Computed values

## TiTaN$_{2}$ in I4$_{1}$/amd, vacancy-assisted diffusion of substitutional In on N sites, an ordered alloy
DFT-r2SCAN results
remark: not checked against measurements
solute–vacancy binding energy (positive = attractive): 0.55 eV

## diamond (Fd-3m) with Sb on 0.781% of the C sites (1.4×10²¹ cm⁻³), periodic array of neutral dopants, at the undoped r2SCAN lattice, no spin-orbit coupling
LAK on r²SCAN geometries results
remark: not checked against measurements
E$_{F}$ − E$_{C}$ (rigid-band approximation, undoped host at the same electron concentration): 0.262 eV
g(E$_{F}$) of the undoped host in the rigid-band model at equal electron concentration: 8e+21 per eV per cm³

## splitting of adsorbed SiCl$_{4}$ into adsorbed SiCl$_{3}$ and one chlorine adatom on Si-terminated Mo$_{3}$Si(110) with silicon predeposited at an areal density of 5.9 atoms/nm², 1.35 nm² cell
rev-vdW-DF2 results
remark: this method missed its lab check on clean surfaces' barriers
reaction barrier measured from the adsorbed reactant: 1.10 eV
E$_{a}$,rev (from separately adsorbed products): 1.15 eV
transition-state energy relative to the gas-phase reactant: 0.68 eV

## thermal ALD cycle MoOF$_{4}$ / purge / HCHO / purge for Mo on Mo(110), doses: 10 Pa for 2 s then 100 Pa for 10 s, with 5 s purges
a mean-field microkinetic model on RPBE//rev-vdW-DF2 (worse than guessing on published processes) results
remark: this model missed its lab check; saturation is unsure, as dense layers rebuild the surface; no growth of Mo, with solid C favoured; that may be false, as this functional puts deposition too far uphill; not yet steady
net growth per cycle (GPC) of Mo at 400 °C: -0.025 atoms/nm²